Within r2SCAN, tetragonal Cu1 La1 O1 S1 in P4/nmm, No. 129 is found to have an effective mass of electrons in the (001) plane of 0.46 m₀ and a c-axis electron effective mass of 4.1 m₀.

Within r2SCAN, tetragonal Cu1 Hf1 In2 in P4/mmm, No. 123 is found to have a Hf 5d orbital occupancy per atom of 3.3, an EF-referenced center of mass of the occupied Hf 5d partial DOS of -2.08 eV, a Cu 3d orbital occupancy per atom of 9.7, an EF-referenced center of mass of the occupied Cu 3d partial DOS of -2.87 eV, an In 5s orbital occupancy per atom of 1.0 and an EF-referenced center of mass of the occupied In 5s partial DOS of -6.20 eV.

orthorhombic Mg1 Ni1 O4 Pt1 in Imma, No. 74 was studied in r2SCAN+U, where its elastic modulus c44 equals 72.9 GPa, its elastic modulus c55 equals 64.3 GPa and its elastic modulus c66 equals 37.6 GPa.

tetragonal Fe1 O6 Ti1 W1 in P4₂nm, No. 102 was studied in HSE06, where its largest absolute integrated magnetization in any Fe atomic sphere equals 3.50 Bohr magnetons.

triclinic F6 Mg1 V1 in P-1, No. 2 was studied in r2SCAN+U, where its minimum vanadium–fluorine bond distance d_min equals 1.84 angstrom and its minimum magnesium–fluorine bond distance d_min equals 1.97 angstrom.

Cs2LiScAs2 in Ibam was studied in r2SCAN+rVV10, where its V/N equals 30.8 Å³ per atom.

Within r2SCAN, tetragonal Ca1 Ge1 Ni1 in P4/nmm, No. 129 is found to have an electronic DOS at the Fermi energy of 0.69 per eV per atom.

TiSbPoO6 in P312 was studied in HSE06, where its calculated Eg (direct) equals 0.58 eV.

Within HSE06, tetragonal Co1 O6 Sb1 Zr1 in P4₂nm, No. 102 is found to have a calculated Eg (direct) of 2.82 eV and a calculated Eg (with SOC) of 2.69 eV.

orthorhombic As1 Mn2 Pd5 in Pbam, No. 55 was studied in r2SCAN, where its electronic DOS at the Fermi energy equals 0.40 per eV per atom.

Within r2SCAN+U, BaFeF6 in I4/mmm is found to have a minimum iron–fluorine bond distance d_min of 1.77 angstrom and a minimum barium–fluorine bond distance d_min of 2.55 angstrom.

monoclinic Hg1 O6 Pb1 Ti2 in C2/c, No. 15 was studied in r2SCAN, where its minimum titanium–oxygen bond distance d_min equals 1.79 angstrom, its minimum mercury–oxygen bond distance d_min equals 2.02 angstrom and its minimum lead–oxygen bond distance d_min equals 2.38 angstrom.